First-principles data

Calculations on Pca2₁ HfO<sub>2</sub> with 6.25% In on cation sites, compensated by vacancies on 1.56% of O sites (stress-free, one Hf<sub>30</sub>In<sub>2</sub>O<sub>63</sub> SQS, monodomain, 1 = long axis, 3 = polarization direction with fluorite as the nonpolar reference) with DFT-HSE06 (remark: not checked against measurements) yield a piezoelectric strain constant d<sub>33</sub> of -1.3 pm/V, a piezoelectric strain constant d<sub>31</sub> of -3.7 pm/V, a piezoelectric strain constant d<sub>32</sub> of -1.2 pm/V, a piezoelectric strain constant d<sub>15</sub> of -2.6 pm/V, a piezoelectric strain constant d<sub>24</sub> of 5.5 pm/V and a film piezoelectric modulus d33,f under substrate clamping, along c of -2.70 pm/V.
Calculations on Zn on Si's site next to interstitial O in diamond cubic Si in Fd-3m (in its lowest form at each charge) with DFT-HSE06 (remark: the pair may not be bound; a charge isn't stable at this strain) yield a change in defect formation energy at -2% biaxial strain in the (001) plane, most favorable orientation, charge state -2, Fermi level at the VBM of -19 meV and a change in defect formation energy at +2% biaxial strain in the (001) plane, most favorable orientation, charge state -2, Fermi level at the VBM of -560 meV.
Calculations on the reaction Hf* + 4 F* + 2 HBr(g) → Hf vacancy + HfF2Br2(g) + 2 HF(g) at a top Hf atom (originally bonded to 6 F) on glassy HfF<sub>4</sub> (periodic surface cell, 1.39 nm² in area) with rev-vdW-DF2//r²SCAN+rVV10 (remark: r2SCAN+rVV10 missed its lab check on which materials etch; one site of one small amorphous model) yield an overall ΔE per removed atom of 2.67 eV.
With DFT-r2SCAN, we obtain for the F<sub>O</sub>-Mg<sub>Si</sub> associate in alpha-quartz SiO<sub>2</sub> (defect charge of -1) a Bader charge on a single O atom at 3.4 Å from the defect centre of -1.62 e, a mean Bader charge per atom for 2 Si atoms lying 3.5 Å from the defect center of 3.21 e, a Bader charge on a single O atom at 3.5 Å from the defect centre of -1.62 e, a mean Bader charge per atom for 2 O atoms lying 3.8 Å from the defect center of -1.62 e, a Bader charge on a single O atom at 4.0 Å from the defect centre of -1.62 e and a Bader charge on a single O atom at 4.3 Å from the defect centre of -1.62 e.